We ran HSE on Sr$_2$PtZn$_3$Ga$_4$ in #115 and found that its DOS within ~0.2 eV of E$_F$ is 0.361 states/eV per atom.

We ran rVV10 on C$_{18}$H$_{14}$O$_2$S$_2$ in #2 (at 1 GPa) and found that its lowest zone-centre optic mode frequency (negative when imaginary) is 59.63 cm⁻¹.

We ran v2-sregTM on PtRhNiAl$_3$ in #99 (uniaxial strain ∥ [110]: -1.2%) and found that its calculated bandgap is 0.0 eV.

We ran SevenNet-l3i5 (machine-learned potential) on CsTlTcFCl$_5$ in #99 and found that its volume is 30 Å³/atom.

When K$_2$NaHfOF$_5$ in #107 is calculated with SCAN, the calculated bandgap is 5.4 eV.

When Lu$_4$InGaN$_2$ in #187 is calculated with PET-OMat-S (machine-learned potential), the Hill shear modulus is 61.41 GPa, the polycrystalline Young's modulus (Hill) is 151.0 GPa, the stiffness matrix element C11 is 177.0 GPa, the stiffness matrix element C12 is 55.43 GPa, the stiffness matrix element C13 is 48.95 GPa and the stiffness matrix element C33 is 175.0 GPa.

When Cs2SnCl2At2 in I4/mmm (at 2 GPa) is calculated with WC, the calculated smallest valence-to-conduction band gap at the same k-point is 1.219 eV.

We ran GGA-PBEsol on Pt$_3$PdNi$_4$ in #99 and found that its volume is 13 Å³/atom.

When LaMnTiSi2 in I-4m2 is calculated with MACE-MPA-0 (machine-learned potential), the bulk modulus is 94 GPa.

When Ca$_2$ZnSn in #225 is calculated with LDA, the calculated bandgap is 0.0 eV.

We ran r2SCAN+rVV10+SOC on Ag7Zr6F31 in R-3 (+1% uniaxial strain along [11-20]) and found that its calculated bandgap is 3.1 eV.

We ran r²SCAN on BaBi$_2$O$_6$ in #15 and found that its conduction-band effective mass is 0.46 m₀.